Calculated properties

a-In-Ga-O (cation ratio In:Ga = 2:1), Ga atom (with a share of the trapped electrons; neighbours O at 1.88, 1.92 and 1.96 Å; nearest metal In at 2.77 Å; 1.6 Å from the defect) at an O vacancy (charge 0; the missing O was bonded to 2 In and 1 Ga; nearest metals Ga at 1.6 Å, In at 2.0 Å, In at 2.6 Å, In at 3.1 Å and In at 3.4 Å); HSE06 ΔSCF on r²SCAN geometries (remark: not checked against measurements; a learned potential made the glass); Ga 2p core-level binding energy shift relative to the Ga average in the defect-free film -0.53 eV
a-In–Ga–Zn–O with cation ratio In:Ga:Zn = 2:1:1, Ga atom (neighbours O at 1.82, 1.88, 1.91 and 1.94 Å; nearest metal Zn at 2.89 Å; 2.55 Å from the defect) at interstitial H (charge +1; as a hydroxyl; nearest metals In at 2.5 Å, In at 2.5 Å, Ga at 2.5 Å, Ga at 2.5 Å and In at 2.9 Å); HSE06 on r²SCAN geometries (remark: such values missed their lab check; a learned potential made the glass); NQCC C_Q for Ga-71 -22.9 MHz; asymmetry η$_{Q}$ of the quadrupole coupling tensor 0.28
Na$_{2}$Si$_{2}$O$_{5}$ glass, reaction Si-O + HF → Si-F + H-O of one molecule with one Si-O bond, at one 1.57 Å bond picked for a low transition state, with the attacked Si bonded to 4 O, and the leaving O to 1 Si and 3 Na at angles of 99°, 101° and 116° to the bond, in the product; r²SCAN+rVV10 (remark: a learned potential made the glass; other bonds change too; the molecule falls apart with no barrier; the attacked bond doesn't fully break); net atomic charge on the attacked Si (Bader) 3.28 e; net Bader charge on the departing O -1.52 e; Bader charge of the fluorine from the molecule -0.89 e; Bader charge of the transferred hydrogen 0.66 e
the reaction Co(tmeda)Cl2* → Co(tmeda)Cl* + Cl* on Si-terminated CoSi2(111) precovered with 6.1 Co per nm², 1.49 nm² cell, tmeda: tetramethylethylenediamine; optB88-vdW//rev-vdW-DF2 (remark: the same calculation in rev-vdW-DF2 missed its lab check on clean surfaces' barriers; the saddle has no imaginary mode on a rigid slab; the clean surface was searched harder than the layer; the clean surface's value is doubtful; it binds differently on the clean surface); transition-state energy relative to that on the clean surface, both referenced to the gas phase -0.36 eV
Ga3AlP4 in P-43m, Zr on Ga's site, an ordered alloy; hybrid DFT (HSE06); nearest-neighbour distance d$_{NN}$ of Zr (neighbour: P), charge +1 2.51 Å; magnitude of the Zr displacement from its lattice site for defect charge +1 0.03 Å; nearest-neighbour distance d$_{NN}$ of Zr (neighbour: P), charge 0 2.51 Å; magnitude of the Zr displacement from its lattice site for defect charge 0 0.02 Å; nearest-neighbour distance d$_{NN}$ of Zr (neighbour: P), charge -1 2.51 Å; magnitude of the Zr displacement from its lattice site for defect charge -1 0.02 Å
thermally activated atomic layer deposition of Ru on ruthenium (10$\bar{1}$1) from Ru(C$_{6}$H$_{6}$)(η⁴-1,3-cyclohexadiene), O$_{3}$ and H$_{2}$ dosed in that order, doses: 10 Pa for 2 s then 100 Pa for 10 s then 100 Pa for 10 s, with 5 s purges, chd: 1,3-cyclohexadiene; a mean-field microkinetic model on rev-vdW-DF2 (worse than guessing on published processes) (remark: this model missed its lab check; the model has no sink for the precursor's carbon, so any that stays limits growth; saturation is unsure, as dense layers rebuild the surface; rests on which adsorbates are assumed to crowd each other; the precursor may go on decomposing, so the real window may end far lower; the film may be impure; the window has gaps); T$_{min}$ of the ALD window (scan range 50–400 °C) 100 °C
HfO$_{2}$(001) (monoclinic, hydroxylated, 7.6 bridging OH/nm²), band of the O-H stretch of OH bonded to two Hf (the lower in wavenumber of 2 such; one mode per cell) at the reacting site after the step O-H* + O-MoO2Cl* → (O)2MoO2* + HCl (earlier: MoO2Cl2 binds at O-H and loses Cl as HCl), lateral cell size 1.1 nm²; DFT-PBEsol (remark: not checked against measurements; the product may have lower forms); IR band intensity per simulation cell (electric field along the surface normal) 7.6 km/mol
a-In–Ga–Zn–O with cation ratio In:Ga:Zn = 3:1:1, O atom (bonded to 3 In and 1 Zn; 3.33 Å from the defect) at interstitial H (charge -1; as H on metal; nearest metals Zn at 1.6 Å, In at 1.9 Å, In at 3.0 Å, In at 3.4 Å and In at 3.5 Å); DFT (r2SCAN) (remark: not checked against measurements; a learned potential made the glass; usually not the lowest form at this charge; without the cell's charged background, about 0.2 eV higher per unit of positive charge; with the core hole its sign may differ); initial-state O 1s binding energy relative to the average for oxygen in the defect-free film 0.04 eV; O 1s binding energy shift in the initial-state approximation, relative to the same atom without the defect 0.17 eV
SiO$_{2}$/GaN(1$\bar{1}$00), O atom (bonded to 2 Si at 1.63 to 1.64 Å with an angle of 140°; 4.7 Å from the defect's centre; 5.3 Å into the amorphous SiO2 from the interface) at an O vacancy (charge 0; 4.3 Å into the amorphous SiO2 from the interface) in a stack; r²SCAN ΔSCF on HSE06 geometries (remark: atoms' shifts narrowly missed their lab check; one small model of the interface); XPS binding-energy shift of O 1s from the same atom's defect-free value -0.06 eV
bare α-Al2O3(1-102), ordered monolayer of the phosphonic acid C10H6F17O3P (R-PO(OH)2 → RPO3H* + H*, R = 1H,1H,2H,2H-perfluorodecyl, H* on a surface anion), 2.74 molecules per nm², 2 per cell; BEEF-vdW on rev-vdW-DF2 geometries (remark: this kind of calculation missed its lab check; such changes were mostly too negative; protons moved, so the layer isn't quite the equation's product); work function shift relative to the uncoated surface, from the vacuum potential step in the absence of band bending 0.89 eV
aqueous-phase scission of the Si-C linkage by OH⁻ in the Si(CH$_{3}$)(OH)$_{2}$-CH$_{3}$ cluster representing an organosilicate low-κ dielectric, 3 extra explicit H2O, [etchant] = 1 M, associative pathway; PBE0-D3(BJ)/SMD//B3LYP-D4 (remark: this method missed its lab check; B3LYP-D4 and ωB97M-V disagree, so the saddle may be misplaced); effective activation Gibbs energy at 25 °C (maximum rise above the lowest preceding minimum, reactants included) 140.0 kJ mol⁻¹; base-10 logarithm of the per-bond Eyring rate in s⁻¹ at 25 °C and an etchant concentration of 1 mol L⁻¹ -11.7
chlorine transfer to the surface (Al(CH$_{3}$)$_{2}$Cl* → Al(CH$_{3}$)$_{2}$* + Cl*) on Al-terminated Al$_{3}$Ti(110) with an initial Al adatom density of 17.1 nm⁻², simulation cell of 1.4 nm² in the surface plane; harmonic transition-state theory on r²SCAN+rVV10//rev-vdW-DF2 (remark: the same calculation in rev-vdW-DF2 missed its lab check on clean surfaces' barriers; may be too fast, as any rise to the separated fragments isn't counted); log10(k$_{f}$/s⁻¹) at 200 °C 9.7; log10(k$_{f}$/s⁻¹) at 300 °C 10.4; log10(k$_{f}$/s⁻¹) at 400 °C 10.8; log₁₀ of the surface reaction probability per collision from the gas phase at 300 °C -0.1